Simulation summary

copper magnesium telluride Cu3MgTe4 in P-43m by r2SCAN meta-GGA -> electrons per atom (filled shells, Cu 3d) 9.7, band centre from the Fermi level (filled shells, Cu 3d) -2.63 eV, electrons per atom (filled shells, Te 5s) 1.9, band centre from the Fermi level (filled shells, Te 5s) -11.09 eV, electrons per atom (filled shells, Te 5p) 4.6, band centre from the Fermi level (filled shells, Te 5p) -2.57 eV
Hf3GeN in Cmcm by r2SCAN meta-GGA -> electrons per atom (filled shells, Hf 5d) 2.9, band centre from the Fermi level (filled shells, Hf 5d) -2.55 eV, electrons per atom (filled shells, Ge 4s) 1.3, band centre from the Fermi level (filled shells, Ge 4s) -9.39 eV, electrons per atom (filled shells, Ge 4p) 3.0, band centre from the Fermi level (filled shells, Ge 4p) -3.22 eV
La2CSe in R-3m by r2SCAN meta-GGA -> electrons per atom (filled shells, La 5d) 1.9, electrons per atom (filled shells, La 4f) 0.2, band centre from the Fermi level (filled shells, La 4f) -1.22 eV, electrons per atom (filled shells, C 2p) 3.3, band centre from the Fermi level (filled shells, C 2p) -0.64 eV, electrons per atom (filled shells, Se 4p) 4.7
indium iodide InI3 in C2/c by r2SCAN+rVV10 -> electrons per atom (filled shells, In 5s) 1.1, band centre from the valence band top (filled shells, In 5s) -5.86 eV, electrons per atom (filled shells, In 5p) 1.6, electrons per atom (filled shells, I 5p) 5.2, band centre from the valence band top (filled shells, I 5p) -1.71 eV
intermetallic TiPd6In5 in Cmmm by r2SCAN meta-GGA -> electrons per atom (filled shells, Ti 3d) 2.7, band centre from the Fermi level (filled shells, Ti 3d) -2.24 eV, electrons per atom (filled shells, Pd 4d) 9.3, band centre from the Fermi level (filled shells, Pd 4d) -3.45 eV, electrons per atom (filled shells, In 5s) 1.0, band centre from the Fermi level (filled shells, In 5s) -6.71 eV
Rb4OIBr in Cmcm by r2SCAN+rVV10 -> electrons per atom (filled shells, Rb 4p) 6.0, band centre from the valence band top (filled shells, Rb 4p) -11.89 eV, electrons per atom (filled shells, O 2p) 5.4, band centre from the valence band top (filled shells, O 2p) -0.58 eV, electrons per atom (filled shells, I 5p) 5.7, band centre from the valence band top (filled shells, I 5p) -3.83 eV
Ba2Bi3Sb2 in C2/m by r2SCAN+rVV10 -> electrons per atom (filled shells, Ba 5p) 6.0, band centre from the Fermi level (filled shells, Ba 5p) -14.07 eV, electrons per atom (filled shells, Bi 6s) 1.9, band centre from the Fermi level (filled shells, Bi 6s) -10.79 eV, electrons per atom (filled shells, Bi 6p) 3.5, band centre from the Fermi level (filled shells, Bi 6p) -2.43 eV
PdSeICl in P-1 by r2SCAN+rVV10 -> electrons per atom (filled shells, Pd 4d) 8.9, band centre from the valence band top (filled shells, Pd 4d) -2.58 eV, electrons per atom (filled shells, Se 4p) 4.0, band centre from the valence band top (filled shells, Se 4p) -4.06 eV, electrons per atom (filled shells, I 5p) 5.0, band centre from the valence band top (filled shells, I 5p) -2.07 eV
intermetallic LaNiRhGa2 in P4/nmm by r2SCAN meta-GGA -> electrons per atom (filled shells, Rh 4d) 8.4, band centre from the Fermi level (filled shells, Rh 4d) -2.51 eV, electrons per atom (filled shells, Ga 4s) 1.2, band centre from the Fermi level (filled shells, Ga 4s) -6.59 eV, electrons per atom (filled shells, Ga 4p) 2.2, band centre from the Fermi level (filled shells, Ga 4p) -2.77 eV
Sr2Pt2Zn in C2/c by r2SCAN meta-GGA -> electrons per atom (filled shells, Pt 5d) 9.4, band centre from the Fermi level (filled shells, Pt 5d) -3.04 eV, electrons per atom (filled shells, Zn 3d) 10, band centre from the Fermi level (filled shells, Zn 3d) -7.24 eV
calcium titanium platinum germanide Ca2TiPt3Ge4 in P-4m2 by r2SCAN meta-GGA -> electrons per atom (filled shells, Ti 3d) 2.9, band centre from the Fermi level (filled shells, Ti 3d) -1.55 eV, electrons per atom (filled shells, Pt 5d) 9.0, band centre from the Fermi level (filled shells, Pt 5d) -3.84 eV, electrons per atom (filled shells, Ge 4s) 1.5, band centre from the Fermi level (filled shells, Ge 4s) -8.89 eV
C7H8N2O4 in P-1 by r2SCAN+rVV10 -> electrons per atom (filled shells, C 2p) 2.5, band centre from the valence band top (filled shells, C 2p) -5.08 eV, electrons per atom (filled shells, H 1s) 0.6, band centre from the valence band top (filled shells, H 1s) -6.80 eV, electrons per atom (filled shells, O 2p) 4.7, band centre from the valence band top (filled shells, O 2p) -3.14 eV
La2RhN3 in Immm by r2SCAN meta-GGA -> electrons per atom (filled shells, N 2p) 3.9, band centre from the Fermi level (filled shells, N 2p) -2.35 eV
intermetallic YPd4Ga8 in I4/mmm by r2SCAN meta-GGA -> electrons per atom (filled shells, Y 4d) 2.1, band centre from the Fermi level (filled shells, Y 4d) -2.60 eV, electrons per atom (filled shells, Pd 4d) 9.3, band centre from the Fermi level (filled shells, Pd 4d) -3.91 eV, electrons per atom (filled shells, Ga 4s) 1.0, band centre from the Fermi level (filled shells, Ga 4s) -6.94 eV
C16H17ClO4 in P-1 by r2SCAN+rVV10 -> electrons per atom (filled shells, C 2p) 2.7, band centre from the valence band top (filled shells, C 2p) -5.29 eV, electrons per atom (filled shells, H 1s) 0.7, band centre from the valence band top (filled shells, H 1s) -5.76 eV, electrons per atom (filled shells, O 2p) 4.2, band centre from the valence band top (filled shells, O 2p) -4.63 eV
scandium gallium germanide Sc10Ga3Ge3 in P-62m by r2SCAN meta-GGA -> electrons per atom (filled shells, Sc 3d) 1.8, band centre from the Fermi level (filled shells, Sc 3d) -1.38 eV, electrons per atom (filled shells, Ga 4s) 1.3, band centre from the Fermi level (filled shells, Ga 4s) -6.15 eV, electrons per atom (filled shells, Ga 4p) 2.8, band centre from the Fermi level (filled shells, Ga 4p) -1.57 eV